HISS predicts that a N_3≡Ge configuration, Ge substituting for the dangling-bond Ga, near the interface of Si3N4 on the polar Al0.25Ga0.75N faces (in Al0.25Ga0.75N, 0.6 Å from the metal-polar Al0.25Ga0.75N(0001)/Si3N4 interface (no. 1)) (remark: one site in one model; shallow levels aren't counted; the carrier is trapped on other atoms nearby) has an equilibrium charge state with EF = E_VBM of Al0.25Ga0.75N of 2 e and a lowest-energy charge state with the Fermi level at the Al0.25Ga0.75N CBM of -1 e.